First-principles data

1. Fe3Si [P63/mmc], (0001) surface, 4.1 Å film: HSE06 electronic DOS in a window of about ±0.2 eV centered on the Fermi energy 0.363 states/eV per atom, DOS spin polarization near EF -12.76 %, maximum site-projected spin moment 3.032 μ_B
2. Sc4PdCu2Ga [R-3m]: HSE06 electronic DOS in a window of about ±0.2 eV centered on the Fermi energy 0.573 states/eV per atom
3. PdBaGe3, (100) film, ~9 Å thick: vdW-DF3-opt2 (remark: doubtful) electronic DOS in a window of about ±0.2 eV centered on the Fermi energy 0.401 states/eV per atom
4. ZrAu2Ga [Fm-3m]: HSE06 (remark: doubtful) electronic DOS in a window of about ±0.2 eV centered on the Fermi energy 0.285 states/eV per atom, Fermi-surface average of vF 8.632 10⁵ m/s
5. Nb2TiSnS8 [C2, no. 5], sheet, 1 layer thick: r2SCAN+D3(BJ) electronic DOS in a window of about ±0.2 eV centered on the Fermi energy 0.408 states/eV per atom
6. Mo2WTa3 [P4/mmm, no. 123]: SOGGA electronic DOS in a window of about ±0.2 eV centered on the Fermi energy 0.724 states/eV per atom
7. LaTiNi2Ge2 [P-3m1]: TASK electronic DOS in a window of about ±0.2 eV centered on the Fermi energy 0.522 states/eV per atom
8. SnInPt4Ba2(10-10) [P-3m1, no. 164], 4.0 Å slab: TM electronic DOS in a window of about ±0.2 eV centered on the Fermi energy 0.561 states/eV per atom
9. AlPdZr2 [P4/mmm, no. 123]: HSE12s electronic DOS in a window of about ±0.2 eV centered on the Fermi energy 0.602 states/eV per atom
10. AlB2-type BaGa2 [P6/mmm], (11-20) surface, 4.4 Å film: HSE06 (remark: doubtful) electronic DOS in a window of about ±0.2 eV centered on the Fermi energy 0.368 states/eV per atom
11. Ga2RhSc3(110) [P4/mmm, no. 123], 4.6 Å slab: r2SCAN+D3(BJ)-ATM electronic DOS in a window of about ±0.2 eV centered on the Fermi energy 1.071 states/eV per atom
12. AuPdCa2(010) [P2_1/m, no. 11], 4.5 Å slab: PBEsol (remark: doubtful) electronic DOS in a window of about ±0.2 eV centered on the Fermi energy 0.543 states/eV per atom
13. CoIr4, (0001) film, around 11 Å thick, {111} surface in the parent cubic setting, substitutional Pt on the outermost Ir sites: PBEsol electronic DOS in a window of about ±0.2 eV centered on the Fermi energy 1.122 states/eV per atom, DOS spin polarization near EF -7.46 %, maximum site-projected spin moment 1.306 μ_B
14. Co2Pd2Ni3 [Imm2], (100) surface, 5.1 Å film: PBEsol electronic DOS in a window of about ±0.2 eV centered on the Fermi energy 1.462 states/eV per atom, DOS spin polarization near EF -79.82 %, maximum site-projected spin moment 2.075 μ_B
15. Mo2TaTi [Cmcm, no. 63]: LDA electronic DOS in a window of about ±0.2 eV centered on the Fermi energy 1.256 states/eV per atom
16. Ru5Sc6Ge(001) [Immm, no. 71], 13.5 Å slab: r2SCAN (remark: doubtful) electronic DOS in a window of about ±0.2 eV centered on the Fermi energy 0.629 states/eV per atom
17. NiSi [Pmmn], (100) surface, 8.8 Å film: LDA electronic DOS in a window of about ±0.2 eV centered on the Fermi energy 0.399 states/eV per atom
18. AgPdLaMg [R3m, no. 160]: r2SCAN electronic DOS in a window of about ±0.2 eV centered on the Fermi energy 0.527 states/eV per atom, Fermi-surface average of vF 5.409 10⁵ m/s
19. Rh3V(0001) [P6_3/mmc, no. 194], 6.4 Å slab: HSE12 electronic DOS in a window of about ±0.2 eV centered on the Fermi energy 0.472 states/eV per atom
20. In3Au2(0001) [P6_3/mmc, no. 194], 6.6 Å slab: PBEsol electronic DOS in a window of about ±0.2 eV centered on the Fermi energy 0.345 states/eV per atom
21. CsCl-type PtSc(110), 9.2 Å slab: r2SCAN electronic DOS in a window of about ±0.2 eV centered on the Fermi energy 0.430 states/eV per atom
22. Al3ZnCo2 [P4/mmm, no. 123]: HSE06 electronic DOS in a window of about ±0.2 eV centered on the Fermi energy 0.222 states/eV per atom, DOS spin polarization near EF -2.50 %, maximum site-projected spin moment 1.036 μ_B
23. GaAgAuSc(110) [F-43m, no. 216], 6.9 Å slab: HSE06 (remark: doubtful: the cells may differ in a second way, such as a distortion that only some of them made, so their differences needn't come from the stated change) electronic DOS in a window of about ±0.2 eV centered on the Fermi energy 0.484 states/eV per atom
24. NaZr2AsTe2 [R-3m]: r2SCAN electronic DOS in a window of about ±0.2 eV centered on the Fermi energy 0.290 states/eV per atom
25. LaPtGa2Al [Imm2], (100) surface, 8.5 Å film: PBEsol (remark: doubtful) electronic DOS in a window of about ±0.2 eV centered on the Fermi energy 0.614 states/eV per atom
26. YC(010) [C2/m, no. 12], 8.7 Å slab: vdW-DF-cx electronic DOS in a window of about ±0.2 eV centered on the Fermi energy 0.748 states/eV per atom
27. Ga2Cu3Sc(10-10) [P6_3/mmc, no. 194], 10.7 Å slab: HSE06 electronic DOS in a window of about ±0.2 eV centered on the Fermi energy 0.339 states/eV per atom
28. Ca2Pd2Bi [P4/mbm], (100) surface, 7.8 Å film: rev-vdW-DF2 (remark: doubtful) electronic DOS in a window of about ±0.2 eV centered on the Fermi energy 0.363 states/eV per atom
29. Pt3Ir [P4/nmm, no. 129]: HSE06 electronic DOS in a window of about ±0.2 eV centered on the Fermi energy 1.077 states/eV per atom
30. Sn6Rh4Ba(001) [I-42m, no. 121], 4.8 Å slab: r2SCAN+SOC electronic DOS in a window of about ±0.2 eV centered on the Fermi energy 0.549 states/eV per atom
31. CaIrP [I41md], (110) surface, 11.7 Å film: PBEsol electronic DOS in a window of about ±0.2 eV centered on the Fermi energy 0.358 states/eV per atom
32. Pd8Ir [I4/mmm, no. 139]: r2SCAN electronic DOS in a window of about ±0.2 eV centered on the Fermi energy 1.925 states/eV per atom